Crystal & Symmetry & Functional & Magnetic moment [μ_B/atom] \\
\hline
HfVS$_{4}$ & P$\bar{3}$m1, No. 164 & HSE06+D3(BJ) & 0.2 \\